First-principles data

[PBE] Fe8NbHf3 (P3m1, trigonal), +1.6% axial strain in the [0001] direction: lattice parameter a = 4.885 Å, c lattice constant = 8.110 Å, calculated density = 10.65 g/cc, average distance from each atom to its closest neighbor = 2.578 Å, smallest first-neighbour distance of hafnium = 2.857 Å, longest Hf–neighbour distance in the first coordination sphere = 3.055 Å
[BLYP] Zr2HfPb3O9 (Cmmm, orthorhombic): atomic volume = 15.1 A^3/atom
[r²SCAN+D3(BJ)] Sn5MgO6 (P4mm, tetragonal) (remark: doubtful: it includes the strain energy of another functional's geometry): ΔHf = -1.63 eV/atom
[PBE] ordered Sc0.5Al0.5N (Pna21, orthorhombic): theoretical band gap Eg = 3.05 eV
[PBEsol] rubidium hexafluoronickelate(IV) (Rb2NiF6) (Fm-3m, cubic), biaxially strained by +3% in the (001) plane, cell otherwise fixed: E(ε) − E(0) = 2.239 meV per atom, mean biaxial stress (tension positive) = 1.209 GPa
[r2SCAN] ZrWN (Cm), on the lattice of TiWN: theoretical band gap Eg = 0.00 eV
[PBEsol] SnTiCs4Cl12 (P4/mmm, tetragonal), under 2 GPa: electron band mass = 2.45 mₑ
[HSE06] SnSSe, two-dimensional (2D) nanosheet: theoretical band gap Eg = 1.70 eV